Simulation summary

theta-Al2O3 [C2/m, #12], (Hf_Al–Hf_Al) defect complex, charge +1, spin 1/2, on the Al site with 6 O at a mean 1.93 Å and the Al site with 6 O at a mean 1.93 Å, about Cs symmetry, nucleus: Al with 4 O at 1.74 to 1.78 Å, 3.28 Å from the atom with the most spin, mean of 2 alike / hybrid DFT (HSE06) (remark: the sign means little, as η is near 1) / quadrupole coupling eQVzz/h of ²⁷Al 8.32 MHz / field-gradient asymmetry η 0.92
wurtzite AlN, (Be_Al–Hf_Al) defect complex, charge -1, spin 1/2, about C1 symmetry, nucleus: Al with 4 N at 1.87 to 1.90 Å, 5.41 Å from the atom with the most spin / DD-PBE0 on HSE06 geometries / quadrupole coupling eQVzz/h of ²⁷Al 2.13 MHz / net spin on the atom (in its Voronoi cell) 0.006 electrons